With MS2, we obtain for a (111)-oriented fcc Ba surface (3.6 Å slab) a density of states within about 0.2 eV of the Fermi level of 4.848 states/eV per atom.
Calculations on a (110)-oriented Ru2FeSn surface (Fm-3m, #225) (4.3 Å slab) with DFT (r2SCAN) yield a density of states within about 0.2 eV of the Fermi level of 1.037 states/eV per atom, a spin polarisation near the Fermi level of 5.78 % and a largest spin moment on one atom of 3.075 μB.
Calculations on a 2D sheet of YCI (C2/m, #12) (2L) with rev-vdW-DF2 yield a density of states within about 0.2 eV of the Fermi level of 0.299 states/eV per atom.
With DFT (r2SCAN), we obtain for a (11-20)-oriented MoN surface (P63/mmc, #194) (5.7 Å slab) a density of states within about 0.2 eV of the Fermi level of 0.497 states/eV per atom.
Calculations on 1T-Nb2CS2 with DFT (LDA) yield a density of states within about 0.2 eV of the Fermi level of 0.257 states/eV per atom.
With DFT-PBE, we obtain for a (100)-oriented orthorhombic NiSi surface (Pnma, #62) (5.1 Å slab) a density of states within about 0.2 eV of the Fermi level of 0.751 states/eV per atom.
Calculations on a (0001)-oriented hexagonal close-packed Ti surface (9.2 Å slab) with DFT (r2SCAN) yield a density of states within about 0.2 eV of the Fermi level of 1.588 states/eV per atom.
With DFT-PBEsol, we obtain for a (001)-oriented Li surface (Fm-3m, #225) (6.5 Å slab) a density of states within about 0.2 eV of the Fermi level of 0.602 states/eV per atom.